{"formula": "BaCuIrO5", "sg": "P-1", "xc": "r²SCAN", "μ0M [T]": 0.046, "DOS spin polarization at EF [%]": 23}
{"formula": "La2AlSn", "sg": "Amm2", "xc": "r²SCAN", "μ0M [T]": 0.096, "DOS spin polarization at EF [%]": 26}
{"formula": "SrFeSn3", "sg": "I4mm", "xc": "r²SCAN", "μ0M [T]": 0.17, "DOS spin polarization at EF [%]": -40}
{"formula": "LiAmS₂", "sg": "R3̄m, No. 166", "xc": "r²SCAN", "μ0M [T]": 0.82, "DOS spin polarization at EF [%]": 100}
{"formula": "K4AcPu3O12", "sg": "I4/mmm", "xc": "r²SCAN", "μ0M [T]": 0.18}
{"formula": "C7H10CoN2O11", "sg": "P-1", "xc": "r2SCAN+U+rVV10", "μ0M [T]": 0.12}
{"formula": "Cs3Mo6O2(PO4)2(P2O7)4", "sg": "P-1", "xc": "r2SCAN+U", "μ0M [T]": 0.18, "DOS spin polarization at EF [%]": 100}
{"formula": "EuMgSi₂O₆", "sg": "C2/c, No. 15", "xc": "r²SCAN", "μ0M [T]": 0.71}
{"formula": "LaNpF6", "sg": "Amm2", "xc": "r2SCAN+U", "μ0M [T]": 0.43}
{"formula": "MgCr₄Se₈", "sg": "F4̄3m, No. 216", "xc": "r²SCAN", "μ0M [T]": 0.41, "DOS spin polarization at EF [%]": 64}
{"formula": "K₃Cu₂HgF₉", "sg": "P3̄m1, No. 164", "xc": "r²SCAN", "μ0M [T]": 0.11, "DOS spin polarization at EF [%]": -100}
{"formula": "K₂CeAlSi₄O₁₂", "sg": "C2/c, No. 15", "xc": "r2SCAN+U", "μ0M [T]": 0.038}